Relaxed structures from a DFT study of an O vacancy near the interface of HfO2 on GaN(0001)

They can include metastable forms and reference structures, such as a clean host or a free molecule. Learned potentials proposed many of the starting structures, and made any amorphous part.

A periodic cell (Ga75H4Hf36N75O72, charge -1, net moment 1 μB), relaxed in r2SCAN:
262
Lattice="11.4785 0 0 -0.4415 11.47 0 0.3635 -0.1144 23.3649" pbc="T T T"
N 6.723 0.417 0.066
N 8.95 2.599 0.059
N 5.776 3.372 0.066
N 2.565 3.971 0.102
N 10.982 4.724 0.129
N 4.898 6.371 0.097
N 1.838 7.019 0.124
N 10.257 7.869 0.082
N 1.001 10.251 0.094
N 0.574 1.586 0.157
N 7.006 8.629 0.192
N 4.17 9.34 0.197
N 8.017 5.63 0.252
N 9.332 10.923 0.311
N 3.673 0.972 0.355
Ga 4.37 4.562 0.716
Ga 0.562 8.426 0.694
Ga 8.822 9.073 0.716
Ga 8.486 0.843 0.774
Ga 10.735 2.91 0.802
Ga 7.547 3.783 0.772
Ga 1.263 5.259 0.794
Ga 9.841 6.106 0.817
Ga 5.845 10.074 0.832
Ga 2.803 10.588 0.758
Ga 5.397 1.621 0.864
Ga 2.249 2.196 0.887
Ga 6.637 6.853 0.935
Ga 3.558 7.598 0.878
Ga -0.333 11.384 0.974
N 8.474 0.759 2.74
N 7.58 3.812 2.742
N 4.447 4.569 2.711
N 0.519 8.389 2.696
N 8.888 9.132 2.714
N 2.735 10.662 2.749
N 5.385 1.536 2.795
N 2.273 2.252 2.821
N 10.683 2.999 2.774
N 1.361 5.314 2.755
N 9.783 6.098 2.77
N 6.67 6.851 2.839
N 3.583 7.616 2.806
N 5.832 9.972 2.787
N -0.369 11.412 2.871
Ga 6.719 0.269 3.424
Ga 3.615 0.974 3.404
Ga 8.908 2.532 3.405
Ga 5.802 3.331 3.392
Ga 2.7 4.054 3.401
Ga 11.089 4.797 3.409
Ga 8.026 5.584 3.426
Ga 4.893 6.329 3.425
Ga 1.802 7.101 3.397
Ga 10.231 7.891 3.38
Ga 7.137 8.662 3.407
Ga 4.063 9.413 3.4
Ga 0.987 10.135 3.422
Ga 9.315 10.909 3.408
Ga 0.509 1.745 3.46
N 5.814 3.306 5.347
N 6.712 0.235 5.368
N 3.61 0.985 5.356
N 0.505 1.756 5.4
N 8.908 2.523 5.37
N 2.712 4.059 5.362
N 11.098 4.812 5.373
N 8.021 5.588 5.378
N 4.918 6.349 5.372
N 1.819 7.107 5.362
N 10.223 7.881 5.352
N 7.14 8.644 5.365
N 4.055 9.4 5.359
N 0.96 10.154 5.378
N 9.333 10.922 5.364
Ga 8.472 0.735 6.016
Ga 5.381 1.508 5.97
Ga 2.283 2.264 5.988
Ga 10.667 3.038 6.037
Ga 7.584 3.8 5.998
Ga 4.482 4.568 5.992
Ga 1.382 5.327 6.013
Ga 9.789 6.101 6.016
Ga 6.687 6.867 6.009
Ga 3.588 7.623 6.001
Ga 0.5 8.376 6.021
Ga 8.9 9.145 6.024
Ga 5.817 9.916 6.001
Ga 2.729 10.67 5.997
Ga 11.101 11.433 6.003
N 5.393 1.491 7.912
N 2.286 2.265 7.938
N 4.496 4.568 7.937
N 2.723 10.672 7.946
N 11.543 -0.017 7.961
N 8.476 0.722 7.973
N 10.679 3.043 8.014
N 7.594 3.795 7.953
N 1.385 5.328 7.986
N 9.785 6.098 7.984
N 6.683 6.873 7.972
N 3.584 7.622 7.966
N 0.491 8.378 7.984
N 8.9 9.154 7.986
N 5.811 9.909 7.954
Ga 3.629 0.995 8.539
Ga 5.815 3.271 8.538
Ga 6.701 0.214 8.59
Ga 0.538 1.75 8.612
Ga 8.904 2.502 8.595
Ga 2.736 4.046 8.555
Ga 8.01 5.592 8.589
Ga 4.913 6.351 8.599
Ga 1.824 7.115 8.617
Ga 7.133 8.66 8.64
Ga 4.051 9.405 8.597
Ga 0.947 10.178 8.57
Ga 9.36 10.925 8.649
Ga 11.1 4.841 8.658
Ga 10.2 7.877 8.657
N 6.712 0.2 10.54
N 3.658 0.999 10.466
N 5.823 3.251 10.467
N 2.779 4.034 10.496
N 7.985 5.586 10.541
N 0.942 10.19 10.509
N 0.574 1.763 10.601
N 8.906 2.479 10.571
N 4.888 6.353 10.57
N 1.804 7.111 10.61
N 10.187 7.877 10.624
N 7.123 8.678 10.598
N 4.039 9.412 10.555
N 9.384 10.931 10.619
N 11.11 4.85 10.687
Ga 2.39 2.263 11.127
Ga 10.677 3.024 11.118
Ga 7.559 3.781 11.057
Ga 4.542 4.528 11.136
Ga 6.675 6.893 11.15
Ga 0.47 8.441 11.133
Ga 2.714 10.71 11.085
Ga 8.451 0.671 11.186
Ga 5.409 1.489 11.167
Ga 1.48 5.271 11.161
Ga 3.574 7.653 11.195
Ga 11.585 -0.03 11.263
Ga 9.702 6.116 11.32
Ga 5.777 9.94 11.273
Ga 8.881 9.159 11.361
O 7.53 3.687 12.921
H 8.849 9.256 12.913
O 2.514 11.017 12.871
O 5.395 1.279 12.975
O 2.566 2.37 13.026
O 10.594 2.78 12.995
O 4.851 4.239 12.964
O 2.115 5.255 12.967
O 6.412 6.908 12.994
O 0.627 8.634 13.009
O 0.343 0.076 13.141
O 8.315 0.621 13.113
O 9.2 6.235 13.09
O 3.39 7.875 13.086
O 5.634 9.94 13.135
Hf 0.745 1.929 13.947
Hf 1.544 7.039 13.88
Hf 8.798 2.473 13.956
Hf 6.506 5.118 14.094
Hf 3.936 0.815 14.162
Hf 5.134 8.039 14.19
Hf 1.235 10.193 14.348
Hf 3.414 4.363 14.37
O 4.732 6.049 14.629
Hf 6.876 11.084 14.621
O 11.434 5.978 14.652
Hf 9.43 6.214 15.023
O 6.812 9.011 14.97
O 8.842 4.148 15.085
O 1.902 0.815 15.159
O 1.507 3.402 15.193
O 3.087 10.438 15.175
O 2.425 5.92 15.424
O 7.722 1.701 15.527
O 4.009 2.522 15.466
O 1.452 8.273 15.479
O 5.564 0.373 15.551
O 7.431 6.384 15.613
O 6.015 4.114 15.768
O -0.14 10.175 15.811
O 8.544 10.726 15.864
O 4.294 8.378 16.128
O 9.696 7.962 16.229
Hf 0.698 4.937 16.297
Hf 10.681 0.178 16.658
Hf 5.987 2.227 16.696
Hf 7.808 8.81 16.657
O 10.007 5.288 16.828
Hf 9.33 3.206 16.949
Hf 4.197 10.389 16.862
Hf 2.516 2.2 17.021
Hf 2.968 7.132 17.005
O 6.244 10.156 17.136
Hf 0.001 8.595 17.187
O 2.428 4.329 17.344
O 4.627 5.847 17.305
Hf 6.646 5.468 17.424
O 0.817 1.235 17.521
O 0.74 6.591 17.486
O 7.475 3.455 17.607
O 3.533 0.504 17.712
O 11.377 3.667 17.657
O 6.859 7.508 17.938
O 2.052 8.912 17.869
O 9.795 1.47 17.993
O 4.418 2.822 18.11
O 10.639 10.232 18.189
O 6.1 0.902 18.335
O 8.212 9.562 18.658
Hf 3.802 4.72 18.802
Hf 10.428 5.619 18.846
O 8.444 5.814 18.772
O 4.433 9.827 18.852
O 3.061 6.72 19.069
O 10.482 7.661 19.097
Hf 11.518 2.273 19.185
Hf 6.389 10.559 19.16
O 2.114 2.73 19.323
O 5.844 4.872 19.26
Hf 4.321 1.141 19.619
O 10.032 3.717 19.631
Hf 7.92 7.573 19.717
Hf 2.857 8.929 19.718
Hf 9.65 10.476 19.947
O 11.399 0.573 20.307
O 8.365 0.174 20.413
O 6.453 8.922 20.445
O 2.359 10.728 20.355
O 5.715 0.057 20.736
O 5.541 2.506 20.685
O 1.347 5.129 20.711
O 1.361 7.904 20.849
O 3.882 4.691 20.956
O 10.053 5.911 21.042
O 9.051 8.738 20.988
O 4.008 7.913 21.114
Hf 6.135 4.412 21.171
O 6.904 6.453 21.171
O 11.175 9.866 21.229
O 2.95 1.496 21.324
O 11.65 2.867 21.279
O 7.915 3.424 21.261
Hf 10.852 7.831 21.292
Hf 2.117 3.346 21.435
Hf 2.637 6.434 21.417
Hf 7.091 1.341 21.488
Hf 1.443 -0.05 21.613
Hf 9.968 3.933 21.664
Hf 5.784 8.023 22.061
H 8.27 5.76 22.628
H 3.991 0.96 22.702
H 9.796 10.813 22.664

A periodic cell (Ga75H4Hf36N75O72, charge +2), relaxed in r2SCAN:
262
Lattice="11.4785 0 0 -0.4415 11.47 0 0.3635 -0.1144 23.3649" pbc="T T T"
N 8.926 2.664 0.046
N 6.725 0.441 0.068
N 0.621 1.686 0.102
N 5.755 3.412 0.084
N 10.996 4.795 0.125
N 4.91 6.387 0.122
N 1.831 7.052 0.116
N 10.261 7.904 0.068
N 4.162 9.349 0.149
N 1 10.294 0.094
N 2.579 3.987 0.206
N 8.036 5.649 0.234
N 7.009 8.638 0.157
N 3.669 1.003 0.325
N 9.341 10.983 0.296
Ga 0.559 8.468 0.704
Ga 8.823 9.118 0.693
Ga 2.814 10.613 0.745
Ga 8.486 0.888 0.776
Ga 10.725 2.978 0.784
Ga 7.52 3.824 0.801
Ga 4.369 4.601 0.773
Ga 1.281 5.305 0.841
Ga 9.847 6.157 0.837
Ga 5.845 10.075 0.804
Ga 5.395 1.649 0.866
Ga 6.651 6.884 0.947
Ga 3.554 7.618 0.874
Ga -0.323 11.461 0.944
Ga 2.277 2.218 0.964
N 8.482 0.801 2.734
N 4.461 4.603 2.749
N 0.526 8.428 2.696
N 8.897 9.172 2.696
N 2.751 10.695 2.735
N 0.085 -0.004 2.84
N 5.392 1.567 2.792
N 10.692 3.04 2.758
N 7.585 3.848 2.755
N 1.371 5.353 2.785
N 9.788 6.136 2.777
N 6.683 6.885 2.844
N 3.592 7.645 2.801
N 5.84 9.999 2.763
N 2.287 2.275 2.869
Ga 6.728 0.295 3.415
Ga 3.635 0.994 3.427
Ga 8.919 2.569 3.409
Ga 5.812 3.357 3.414
Ga 2.713 4.09 3.43
Ga 11.094 4.835 3.422
Ga 8.034 5.62 3.44
Ga 4.907 6.367 3.44
Ga 1.813 7.144 3.408
Ga 10.235 7.933 3.381
Ga 7.15 8.699 3.405
Ga 4.076 9.443 3.395
Ga 0.995 10.181 3.408
Ga 9.329 10.949 3.392
Ga 0.508 1.785 3.473
N 10.235 7.914 5.35
N 6.729 0.265 5.361
N 3.634 1.014 5.372
N 0.516 1.792 5.407
N 8.926 2.559 5.37
N 5.834 3.333 5.362
N 2.731 4.09 5.384
N 11.109 4.845 5.383
N 8.035 5.62 5.386
N 4.936 6.379 5.384
N 1.836 7.141 5.366
N 7.155 8.676 5.362
N 4.073 9.429 5.353
N 0.974 10.192 5.366
N 9.351 10.958 5.351
Ga 11.556 -0.004 6.002
Ga 8.489 0.769 6.012
Ga 5.407 1.536 5.987
Ga 2.299 2.289 5.992
Ga 10.68 3.07 6.05
Ga 7.603 3.832 6.01
Ga 4.507 4.595 6.008
Ga 1.397 5.36 6.014
Ga 9.799 6.136 6.023
Ga 6.706 6.899 6.017
Ga 3.606 7.655 6.001
Ga 0.513 8.411 6.009
Ga 8.914 9.183 6.018
Ga 5.835 9.95 6
Ga 2.748 10.696 5.993
N 5.428 1.522 7.931
N 2.309 2.284 7.942
N 2.75 10.695 7.941
N 11.563 0.011 7.961
N 8.501 0.761 7.969
N 10.7 3.072 8.027
N 7.623 3.826 7.963
N 4.531 4.586 7.957
N 1.406 5.354 7.984
N 9.797 6.13 7.993
N 6.708 6.895 7.983
N 3.607 7.647 7.964
N 0.509 8.402 7.969
N 8.919 9.188 7.979
N 5.837 9.94 7.954
Ga 3.661 1.018 8.534
Ga 2.76 4.068 8.539
Ga 0.971 10.198 8.545
Ga 6.739 0.241 8.602
Ga 0.559 1.777 8.613
Ga 8.921 2.536 8.616
Ga 5.862 3.296 8.57
Ga 11.117 4.874 8.648
Ga 8.027 5.612 8.617
Ga 4.935 6.379 8.597
Ga 1.845 7.144 8.601
Ga 10.218 7.914 8.647
Ga 7.157 8.685 8.634
Ga 4.08 9.428 8.588
Ga 9.372 10.96 8.643
N 3.701 1.015 10.464
N 5.894 3.277 10.518
N 2.8 4.052 10.479
N 4.072 9.427 10.55
N 0.975 10.196 10.479
N 6.77 0.224 10.556
N 0.599 1.788 10.618
N 8.933 2.524 10.591
N 8.005 5.605 10.586
N 4.907 6.376 10.572
N 1.824 7.132 10.593
N 10.204 7.92 10.618
N 7.148 8.695 10.592
N 9.396 10.967 10.613
N 11.126 4.892 10.671
Ga 2.43 2.279 11.11
Ga 10.7 3.068 11.123
Ga 4.564 4.544 11.094
Ga 1.497 5.292 11.116
Ga 0.495 8.46 11.121
Ga 2.741 10.722 11.053
Ga 11.612 -0.035 11.203
Ga 8.499 0.731 11.239
Ga 5.455 1.501 11.169
Ga 7.621 3.805 11.184
Ga 6.688 6.923 11.155
Ga 3.588 7.674 11.186
Ga 9.729 6.165 11.298
Ga 5.812 9.96 11.255
Ga 8.895 9.2 11.354
O 2.532 10.97 12.848
O 4.831 4.206 12.931
O 2.074 5.243 12.945
H 8.818 9.327 12.911
O 5.483 1.24 12.977
O 2.62 2.348 13.003
O 10.645 2.897 12.987
O 6.382 6.935 13.006
O 0.621 8.592 13.009
O 0.382 -0.029 13.076
O 7.718 3.786 13.121
O 9.251 6.327 13.096
O 3.366 7.877 13.084
O 5.693 9.941 13.128
O 8.428 0.754 13.176
Hf 0.722 1.812 13.833
Hf 1.535 7.017 13.882
Hf 3.998 0.719 14.102
Hf 6.374 5.13 14.062
Hf 8.97 2.526 14.205
Hf 5.1 8.056 14.196
Hf 3.345 4.279 14.29
Hf 1.242 10.152 14.347
O 4.651 6.048 14.614
Hf 6.926 11.076 14.557
O 11.404 5.969 14.707
Hf 9.402 6.22 14.982
O 6.786 8.989 15.027
O 1.964 0.765 15.116
O 1.493 3.304 15.072
O 3.144 10.335 15.121
O 10.608 1.593 15.181
O 4.072 2.428 15.405
O 2.372 5.83 15.426
O 5.623 0.251 15.542
O 1.431 8.24 15.492
O 7.684 1.731 15.567
O 9.434 4.161 15.61
O 7.418 6.207 15.577
O 5.978 4.062 15.743
O -0.144 10.229 15.824
O 8.499 10.715 15.94
Hf 0.696 4.767 16.176
O 9.689 7.899 16.203
O 4.269 8.284 16.189
Hf 5.942 2.138 16.648
Hf 10.616 0.239 16.683
Hf 7.805 8.775 16.72
Hf 2.542 2.027 16.84
Hf 4.228 10.303 16.843
Hf 2.874 7.072 16.999
O 2.346 4.094 17.238
Hf -0.034 8.623 17.178
O 4.439 5.732 17.312
O 6.222 9.977 17.253
Hf 6.402 5.394 17.4
O 0.597 6.486 17.409
O 3.493 0.355 17.636
O 0.8 1.424 17.587
Hf 9.099 3.502 17.63
O 11.182 4.027 17.74
O 7.143 3.424 17.78
O 1.997 8.843 17.891
O 9.769 1.607 18.045
O 7.03 7.287 18.007
O 4.195 2.645 18.206
O 8.91 5.509 18.177
O 10.662 10.287 18.194
O 6.073 0.815 18.303
O 8.255 9.512 18.669
Hf 3.556 4.552 18.866
O 4.411 9.898 18.906
Hf 10.816 5.721 19.014
O 10.546 7.738 19.049
O 2.836 6.602 19.07
Hf 6.436 10.464 19.214
Hf 11.493 2.375 19.27
O 5.605 4.836 19.331
Hf 4.364 0.926 19.571
O 1.796 3.391 19.584
O 9.913 3.696 19.681
Hf 2.858 8.925 19.706
Hf 8.034 7.409 19.831
Hf 9.664 10.479 19.94
O 11.439 0.642 20.321
O 2.433 10.776 20.328
O 8.381 0.159 20.399
O 6.511 8.779 20.414
O 5.462 2.414 20.742
O 0.579 5.858 20.736
O 5.775 -0.033 20.773
O 9.56 6.084 20.858
O 3.477 4.712 21.021
O 1.418 8.217 20.953
O 9.072 8.731 20.972
O 3.979 7.791 21.061
O 2.824 1.551 21.16
O 7.824 3.424 21.239
Hf 6.038 4.324 21.22
O 6.851 6.342 21.155
O 11.135 9.888 21.236
Hf 10.891 7.811 21.296
O 11.497 3.003 21.361
Hf 2.435 6.501 21.377
Hf 7.09 1.302 21.495
Hf 1.02 11.359 21.585
Hf 1.997 3.239 21.656
Hf 9.825 4.038 21.711
Hf 5.743 7.959 22.048
H 8.226 5.816 22.625
H 9.789 10.879 22.648
H 4.006 1.009 22.677

A periodic cell (Ga75H4Hf36N75O72, charge -1, net moment 1 μB), relaxed in r2SCAN:
262
Lattice="11.4785 0 0 -0.4415 11.47 0 0.3635 -0.1144 23.3649" pbc="T T T"
N 6.733 0.435 0.068
N 8.934 2.629 0.095
N 5.762 3.419 0.1
N 4.895 6.408 0.144
N 10.273 7.887 0.078
N 1.007 10.284 0.094
N 0.598 1.653 0.158
N 2.572 4.012 0.176
N 10.976 4.747 0.19
N 1.863 7.062 0.176
N 7.022 8.647 0.2
N 4.177 9.367 0.201
N 3.667 1.012 0.322
N 8.019 5.652 0.265
N 9.347 10.957 0.3
Ga 0.57 8.457 0.688
Ga 8.844 9.095 0.693
Ga 2.81 10.622 0.737
Ga 8.493 0.868 0.779
Ga 5.399 1.653 0.841
Ga 10.721 2.943 0.816
Ga 7.536 3.81 0.788
Ga 4.367 4.603 0.75
Ga 1.262 5.303 0.825
Ga 9.842 6.137 0.83
Ga 5.856 10.091 0.825
Ga 2.265 2.236 0.918
Ga 6.644 6.877 0.948
Ga 3.57 7.639 0.908
Ga -0.314 11.431 0.95
N 8.482 0.778 2.745
N 4.455 4.596 2.745
N 0.526 8.415 2.704
N 8.901 9.155 2.707
N 2.747 10.689 2.741
N 5.391 1.556 2.782
N 2.285 2.272 2.846
N 10.689 3.018 2.794
N 7.584 3.834 2.761
N 1.366 5.342 2.788
N 9.785 6.124 2.787
N 3.594 7.643 2.834
N 5.842 9.991 2.785
N 6.68 6.873 2.852
N -0.358 11.441 2.855
Ga 6.725 0.288 3.416
Ga 3.628 0.993 3.406
Ga 8.914 2.551 3.409
Ga 5.806 3.348 3.396
Ga 2.705 4.08 3.416
Ga 11.092 4.819 3.416
Ga 8.033 5.606 3.436
Ga 4.903 6.355 3.439
Ga 1.809 7.129 3.407
Ga 10.239 7.916 3.38
Ga 7.152 8.685 3.402
Ga 4.073 9.441 3.401
Ga 0.996 10.163 3.409
Ga 9.329 10.929 3.396
Ga 0.516 1.765 3.464
N 6.722 0.249 5.361
N 3.622 0.999 5.356
N 0.515 1.77 5.404
N 8.918 2.537 5.372
N 5.821 3.317 5.351
N 2.721 4.073 5.374
N 11.107 4.826 5.381
N 8.03 5.603 5.386
N 4.929 6.364 5.383
N 1.83 7.121 5.371
N 10.233 7.896 5.354
N 7.152 8.659 5.361
N 4.066 9.416 5.361
N 0.971 10.172 5.37
N 9.347 10.936 5.355
Ga 11.554 -0.024 6
Ga 8.483 0.746 6.008
Ga 5.392 1.518 5.972
Ga 2.294 2.275 5.989
Ga 10.678 3.051 6.038
Ga 7.592 3.811 5.999
Ga 4.492 4.58 5.997
Ga 1.392 5.339 6.02
Ga 9.8 6.115 6.017
Ga 6.697 6.883 6.011
Ga 3.6 7.637 6.003
Ga 0.512 8.392 6.016
Ga 8.911 9.162 6.021
Ga 5.83 9.93 5.998
Ga 2.741 10.684 5.995
N 5.406 1.493 7.908
N 2.3 2.267 7.933
N 7.606 3.799 7.948
N 4.507 4.572 7.938
N 5.828 9.913 7.947
N 2.739 10.676 7.939
N 11.556 -0.012 7.954
N 8.491 0.727 7.959
N 10.695 3.049 8.008
N 1.4 5.327 7.989
N 9.8 6.103 7.981
N 6.694 6.878 7.968
N 3.599 7.623 7.963
N 0.507 8.381 7.972
N 8.912 9.16 7.979
Ga 3.641 1 8.544
Ga 5.825 3.273 8.537
Ga 6.718 0.218 8.587
Ga 0.554 1.755 8.615
Ga 8.918 2.505 8.589
Ga 2.752 4.041 8.566
Ga 8.021 5.597 8.584
Ga 4.927 6.353 8.607
Ga 1.839 7.117 8.615
Ga 10.215 7.886 8.647
Ga 7.147 8.661 8.642
Ga 4.067 9.406 8.59
Ga 0.961 10.18 8.559
Ga 9.371 10.933 8.647
Ga 11.114 4.842 8.66
N 6.735 0.197 10.526
N 3.672 0.994 10.463
N 8.924 2.481 10.549
N 5.832 3.247 10.455
N 2.794 4.015 10.499
N 8 5.585 10.524
N 4.056 9.401 10.537
N 0.959 10.182 10.486
N 0.588 1.763 10.589
N 4.904 6.345 10.571
N 1.819 7.101 10.595
N 10.206 7.882 10.601
N 7.14 8.666 10.593
N 9.396 10.935 10.608
N 11.125 4.843 10.68
Ga 7.571 3.777 11.04
Ga 10.69 3.013 11.13
Ga 0.49 8.438 11.123
Ga 2.732 10.7 11.067
Ga 11.607 -0.035 11.245
Ga 8.468 0.681 11.198
Ga 5.429 1.483 11.162
Ga 2.403 2.246 11.179
Ga 4.555 4.517 11.151
Ga 1.501 5.257 11.156
Ga 6.693 6.882 11.17
Ga 3.589 7.646 11.196
Ga 9.717 6.121 11.295
Ga 5.794 9.935 11.263
Ga 8.898 9.159 11.352
O 2.539 10.96 12.849
O 7.523 3.689 12.879
O 2.128 5.238 12.949
H 8.869 9.265 12.902
O 5.445 1.248 12.961
O 2.595 2.299 13.046
O 10.586 2.758 12.996
O 4.865 4.217 12.97
O 9.225 6.297 13.047
O 6.429 6.865 13.007
O 0.639 8.598 12.99
O 0.381 0.028 13.103
O 8.338 0.649 13.105
O 3.401 7.85 13.073
O 5.656 9.924 13.106
Hf 1.543 7.001 13.877
Hf 0.652 1.835 14.033
Hf 8.793 2.511 13.989
Hf 3.967 0.756 14.123
Hf 6.534 5.072 14.131
Hf 5.128 7.991 14.204
Hf 1.255 10.149 14.342
Hf 3.428 4.313 14.381
O 4.731 6.029 14.634
O 11.407 5.965 14.607
Hf 6.883 11.075 14.591
O 8.581 4.279 15.024
Hf 9.393 6.263 14.99
O 6.781 9.018 14.964
O 1.497 3.363 15.118
O 3.129 10.35 15.13
O 2.007 0.778 15.165
O 4.067 2.464 15.43
O 2.409 5.877 15.409
O 7.662 1.714 15.51
O 1.444 8.248 15.465
O 5.573 0.305 15.557
O 7.385 6.489 15.679
O 5.926 4.115 15.794
O -0.119 10.173 15.797
O 8.524 10.727 15.845
Hf 0.668 4.875 16.232
O 9.682 7.97 16.227
O 4.287 8.298 16.158
Hf 10.639 0.207 16.595
Hf 5.978 2.191 16.7
O 9.984 5.286 16.717
Hf 7.74 8.703 16.663
Hf 4.205 10.308 16.842
Hf 2.545 2.08 16.897
Hf 9.267 3.248 16.906
Hf 2.93 7.052 17.029
O 2.418 4.179 17.236
Hf 0.005 8.593 17.153
O 6.246 10.09 17.159
O 4.524 5.777 17.349
Hf 6.545 5.457 17.45
O 0.738 6.534 17.425
O 0.834 1.313 17.558
O 7.401 3.45 17.604
O 3.524 0.392 17.699
O 11.283 3.739 17.676
O 9.784 1.543 17.923
O 2.073 8.856 17.873
O 6.769 7.484 18.024
O 4.296 2.682 18.176
O 10.686 10.23 18.155
O 6.125 0.869 18.346
O 8.248 9.486 18.64
O 8.418 5.81 18.684
Hf 3.66 4.578 18.839
Hf 10.388 5.604 18.757
O 4.444 9.844 18.881
O 2.949 6.601 19.126
O 10.571 7.634 19.077
Hf 11.494 2.35 19.194
Hf 6.438 10.505 19.15
O 5.745 4.777 19.267
O 1.905 3.21 19.486
Hf 4.36 0.968 19.617
O 10.011 3.775 19.663
Hf 2.869 8.889 19.719
Hf 7.934 7.519 19.759
Hf 9.705 10.445 19.895
O 11.449 0.572 20.247
O 8.416 0.15 20.372
O 2.439 10.714 20.378
O 6.509 8.908 20.474
O 5.532 2.412 20.733
O 5.783 -0.022 20.756
O 1.418 7.958 20.905
O 3.802 4.661 21.001
O 9.903 5.97 21.003
O 9.1 8.718 20.967
O 1.166 5.249 21.132
O 4.053 7.905 21.087
O 2.856 1.546 21.172
Hf 6.07 4.335 21.161
O 6.859 6.407 21.174
O 11.209 9.853 21.194
O 11.506 2.826 21.337
O 7.89 3.398 21.267
Hf 10.896 7.788 21.258
Hf 7.139 1.295 21.46
Hf 2.661 6.426 21.471
Hf 1.458 -0.051 21.556
Hf 1.958 3.373 21.553
Hf 9.911 3.991 21.671
Hf 5.79 8.012 22.061
H 8.25 5.782 22.642
H 3.981 1.018 22.671
H 9.796 10.852 22.651
